Calculated properties

At the r²SCAN+rVV10 on r²SCAN geometries level, interstitial Ni in a-Si:H with 10 at.% H (defect charge 0, ensemble average over cells) (remark: not checked against measurements; a learned potential made the glass; a saddle is unconfirmed) shows a barrier to migrate 10 Å from its lowest site of 1.22 eV.
According to PBEsol ΔSCF on r²SCAN+rVV10 geometries, a surface O atom (bonded to Si, and to B of the adsorbate; 0.3 Å below the adsorbate-free surface's top heavy atom) beside the adsorbed product of the step O-H* + B(OEt)3 → O-B(OEt)2* + EtOH on hydroxylated α-cristobalite SiO2(101) (single silanols, 4.9 OH/nm²) (coverage 0.61 × 10¹⁴ cm⁻²) (remark: its lab check passed, but had no case like this; the product may have lower forms) has a core-level O 1s binding energy (from the vacuum level of the adsorbate-free surface, calibrated to one measured line) of 538.03 eV and a core-level O 1s binding-energy shift (relative to the substrate's own line) of 0.09 eV.
At the r²SCAN+rVV10 level, the band of the C-C stretch of CH3 bonded to C (mixed with the N-C stretch of CH2 bonded to C and N; the lower in wavenumber of 2 such; 2 modes per cell) at the reacting site after the step N-H* + Hf(NEtMe)4 → N-Hf(NEtMe)3* + HNEtMe on (2×1)-reconstructed Si(100) surface with each dimer capped by one NH2 and one H and all NH2 on the same side of the row (in-plane cell area of 1.2 nm²) (remark: the product may have lower forms) shows a harmonic wavenumber of the band's lowest mode of 881 cm-1 and a harmonic wavenumber of the band's highest mode of 891 cm-1.
According to transition-state theory on RPBE with PBEsol's prefactor, a V adatom on Rh(111) (remark: the same calculation in r2SCAN+rVV10 missed its lab check on barriers) has a rate per path of hopping in the easiest direction (25 °C) of 1.9e+06 s⁻¹, a rate per path of hopping in the easiest direction (100 °C) of 3.4e+07 s⁻¹, a rate per path of hopping in the easiest direction (250 °C) of 9.5e+08 s⁻¹ and a rate per path of hopping in the easiest direction (400 °C) of 6e+09 s⁻¹.
At the binary-encounter-Bethe (BEB) theory on G0W0 levels//ωB97X-D3(BJ) level, gaseous AlF(NH2)2 (name: diamidofluoroaluminium) (remark: this method missed its lab check) shows a peak total electron-impact ionization cross section of 9.16 Å².
According to rev-vdW-DF2, CH2C(N)NC(ads) → CH2CN(ads) + CN(ads) on mixed-terminated (Al/Ru) RuAl(110) has a N-C distance in the transition state (breaking bond) of 2.28 Å, a magnitude of the transition state's imaginary frequency (rigid slab) of 196 cm-1, a net Bader charge on the adsorbate in the transition state of -1.54 e and a zero-point correction to the forward barrier of -0.11 eV.
According to r²SCAN+rVV10, the reaction Zn-O + HF → Zn-F + H-O of one molecule with one Zn-O bond in ZnSnO3 in non-crystalline form (at one 2.07 Å bond picked for a low transition state, with the attacked Zn bonded to 4 O, and the leaving O to 3 Zn and 1 Sn at angles of 97°, 111° and 125° to the bond, before the molecule comes) (remark: a learned potential made the glass) has a Bader charge of the attacked Zn of 1.32 e and a Bader charge of the leaving O of -1.26 e.
At the HSE06 on r²SCAN geometries level, an O atom (bonded to 1 In, 2 Ga and 1 Zn; 2.41 Å from the defect) at an O vacancy holding two H (charge 0; as two H on metals; the missing O was bonded to 2 In, 1 Ga and 1 Zn; nearest metals Zn at 2.1 Å, In at 2.2 Å, Ga at 2.3 Å, In at 2.4 Å and In at 3.3 Å) in In-Ga-Zn oxide (amorphous, 1:2:1 metal atomic ratio) (remark: such values missed their lab check; a learned potential made the glass; the sign means little, as η is near 1) shows a quadrupole coupling C_Q of ¹⁷O of -2.97 MHz.
At the transition-state theory on HSE06-D3(BJ)//r²SCAN+rVV10 level, the reaction GeH3SiH3(g) + H* → GeH3* + SiH4(g) (exchange with a surface group; the molecule's Ge atom gives one of its own H atoms to the leaving group, and takes the surface's) at a surface Ge atom on H-covered Ge(111) (A = 1.25 nm² per surface cell) (remark: not checked against measurements) shows a log10 of the rate of crossing the barrier in s⁻¹ (from the gas at 1 Torr, per free site, 300 °C) of -7.6, a log10 of the rate of crossing the barrier in s⁻¹ (from the gas at 1 Torr, per free site, 400 °C) of -5.9, a log10 of the rate of crossing the barrier in s⁻¹ (from the gas at 1 Torr, per free site, 500 °C) of -4.7, a log10 of the rate constant of crossing the barrier in s⁻¹ (from the adsorbed state, 300 °C) of 0.1, a log10 of the rate constant of crossing the barrier in s⁻¹ (from the adsorbed state, 400 °C) of 2.0 and a log10 of the rate constant of crossing the barrier in s⁻¹ (from the adsorbed state, 500 °C) of 3.5.
According to r²SCAN, cleavage along a (0001) plane doped with Te at Ru sites in elemental ruthenium (Ru) in P63/mmc (Γ_Te = 3.95 nm⁻² (1 per 4 primitive 2D cells), cell charge q = 0, cut between atomic planes spaced by 2.13 Å, post-cleavage state with Te on the geometry-optimized surface) has a work function (of the face with Te) of 4.6 eV.
According to a collision-limit estimate on ωB97M-V//PBE0-D3(BJ), the gas-phase reaction La(C5Me5)3 → La(C5Me5)2 + C5Me5 (remark: not checked against measurements; the functionals disagree widely) has a log10 of an upper bound on the high-pressure rate constant in s⁻¹ (200 °C) of -11.5, a log10 of an upper bound on the high-pressure rate constant in s⁻¹ (300 °C) of -5.5 and a log10 of an upper bound on the high-pressure rate constant in s⁻¹ (400 °C) of -1.3.
At the RPBE//r²SCAN+rVV10 level, the reaction 1/2 S2(g) → S(surface) on initially bare ZrN(100), after adsorbing 4.8 S per nm² (0.84 nm² cell) (remark: not checked against measurements; a rebuilt layer, which a real surface needn't reach) shows a mean reaction energy (from zero up to this coverage) of -1.83 eV and a mean reaction energy (from 2.4 per nm² up to this coverage) of -1.84 eV.
According to LAK on r²SCAN geometries, BP:Si (F-43m, [Si] = 1.3×10²¹ cm⁻³, 3.12% of the B sublattice) (non-SOC calculation, ordered array of neutral impurities, host at its undoped r2SCAN lattice constants) (remark: not checked against measurements) has a dopant scattering potential for electrons (rms matrix element times cell volume, between states 0.69 Å⁻¹ apart and 0.04 eV from the band edge) of 8 eV Å³.
At the HSE06 ΔSCF on r²SCAN+rVV10 geometries level, a C atom (bonded to 3 F and C; one of 2 alike) of intact adsorbed hexafluoroacetylacetone (enol) on bare Cu2O(111) (coverage 0.81 per nm²) (remark: not checked against measurements; another termination may be more stable; the surface is metastable, as it has a lower form; includes a rearrangement of the slab; at best metastable, as a reacted form is lower; less sure, as electrons probably drifted into a level that the hole pulls down) shows a core-level C 1s binding-energy shift (relative to C bonded to 3 F and C in gaseous Hhfac, a mean over 2 such atoms) of -2.05 eV.
According to DD-PBE0 on r²SCAN geometries, one extra Fe atom in organosilicate glass (SiCOH) with a 1:1 methyl:Si ratio (q = +1 e, Fermi level in mid-gap, arithmetic mean over the global-minimum sites of the cells) (remark: not checked against measurements; the glass is a bond-switching model) has a solution energy (against a free Fe atom) of -1.02 eV.
According to r²SCAN ΔSCF on HSE06 geometries, an added F atom (bonded to 1 Ga at 1.78 Å; 0.9 Å into the amorphous SiO2 from the interface at the Ga face (0001) of GaN) at a Ga dangling bond (backed by three N) with added F (charge 0; at the interface at the Ga face (0001) of GaN) in a stack of SiO2 on the polar faces of GaN (remark: atoms' shifts narrowly missed their lab check; one small model of the interface) has a core-level F 1s binding energy (from the valence band maximum of GaN, calibrated to one measured line) of 682.31 eV.
At the PBEsol on r²SCAN+rVV10 geometries level, rutile TiO2 with 1 Dy for Ti and 1 interstitial H in 16 formula units (lowest arrangement found, stress-free, space group P1, the ideal rutile cell's axes a ≤ b) (remark: this method missed its lab check; the rutile cell can't hold a distortion that may lower it) shows an optical permittivity along a of 6.86, an optical permittivity along b of 6.87 and an optical permittivity along c of 8.06.
According to LAK on r²SCAN geometries, an O atom (bonded to 1 In and 3 Zn; 3.40 Å from the defect) at an O vacancy with one H 3.2 Å away (charge -1; as H on metal; the missing O was bonded to 4 Zn; the metals nearest to the vacant site are Zn at 1.5 Å, Zn at 1.6 Å, Zn at 2.0 Å, Zn at 2.7 Å and Zn at 3.2 Å) in amorphous InZnO_x (In/Zn = 1/3) (remark: such values missed their lab check; a learned potential made the glass; it may ionize in a larger cell; metals trap two of the electrons, and in HSE06 such forms are almost never as stable as charge +1) has a quadrupole coupling C_Q of ¹⁷O of 3.60 MHz.
According to HISS, a hydrogen interstitial defect next to a substitutional silicon impurity in cubic diamond (carbon) (total spin moment of 1 μB in the 0 charge state and 0 μB in the -1 charge state, with a metastable structure in the -1 charge state) (remark: the pair isn't bound at some charges; such values missed their lab check) has a relaxation energy (charge 0, from the geometry of charge -1) of 0.18 eV, a Huang Rhys factor (charge 0, from the geometry of charge -1) of 1.7, an effective phonon energy (charge 0, along the 0/-1 configuration coordinate) of 105 meV, a relaxation energy (charge -1, from the geometry of charge 0) of 0.18 eV, a Huang Rhys factor (charge -1, from the geometry of charge 0) of 1.8 and an effective phonon energy (charge -1, along the 0/-1 configuration coordinate) of 103 meV.
According to LDA, a bilayer of SnSSe (Se-Sn-S from the bottom) on GaSe sliding from AbbA BcA to AbbA CaB stacking (site letters run upward, cations lowercase and anions uppercase, layers constrained to equal in-plane lattice constants) (remark: not checked against measurements) has a peak interlayer shear stress (out of AbbA BcA stacking) of 330 MPa.
According to PBE0-D3(BJ)/SMD//B3LYP-D4 with no outer waters, the aqueous conversion of [As(C2H4NO2)2(OH)] (seesaw, singlet, ligand bound by 2 amine N and 1 carboxyl O) to [AsO(C2H4NO2)(C2H5NO2)] (seesaw, singlet, ligand bound by 1 amine N and 2 carboxyl O, protonated at amine N) (balanced by liquid water; ligand, in any protonation state: glycinate) (remark: not checked against measurements) has a standard Gibbs energy change at 25 °C of -3.7 kJ/mol.
According to HISS, vanadium incorporated on the titanium sublattice in anatase titanium(IV) oxide (total spin moment of 1 μB in the +2 charge state and 0 μB in the +1 charge state) (remark: the same atoms are lower as another defect; the host also self-traps holes; such values missed their lab check) has a vertical photoionization energy (hole release from charge +2) of 2.89 eV.
At the HSE06 ΔSCF on r²SCAN+rVV10 geometries level, a surface Hf atom (bonded to 6 O, and to O of the adsorbate; 1.6 Å below the adsorbate-free surface's top heavy atom) beside reacted atomic O (turned into H2NO (with NH2 from the slab, on Hf)) on aminated (001) surface of monoclinic HfO2 with 3.8 bridging NH2 and 3.8 bridging OH groups per nm² (coverage 0.95 × 10¹⁴ cm⁻²) (remark: its lab check passed, but had no case like this; the surface is metastable, as it has a lower form; other products may be lower; less sure for a transition metal in a compound) shows a core-level Hf 4f7/2 binding-energy shift (relative to the substrate's own line) of 0.01 eV.
According to r²SCAN+rVV10//rev-vdW-DF2, the WO2Cl2 adsorbate on a tetragonal WSi2(112) slab with Si termination and a pre-existing H adlayer of 7.2 atoms nm⁻² (in-plane cell area 1.24 nm²) (remark: the same calculation in rev-vdW-DF2 missed its lab check on clean surfaces; the layer rearranges into a higher form than its reference, and a lower one may exist) has an adsorption energy (negative if bound) of -3.13 eV.